DFT results

* AuLiO$_{2}$ (C2/m, monoclinic): SevenNet-l3i5+D3(BJ) (machine-learned potential) (remark: without LO-TO splitting) maximum zone-center phonon frequency (no LO-TO splitting) 559 1/cm
* O$_{4}$Sc$_{2}$Sr (Fd$\bar{3}$m, cubic): GGA-PBEsol (remark: without LO-TO splitting) maximum zone-center phonon frequency (no LO-TO splitting) 627 1/cm
* As$_{2}$CdMgP$_{2}$Sn$_{2}$ (P1, triclinic): HSE (remark: without LO-TO splitting) maximum zone-center phonon frequency (no LO-TO splitting) 355 1/cm
* Pd$_{3}$Sr$_{2}$ (Immm, orthorhombic): MACE-MPA-0 (machine-learned potential) (remark: without LO-TO splitting) maximum zone-center phonon frequency (no LO-TO splitting) 167 1/cm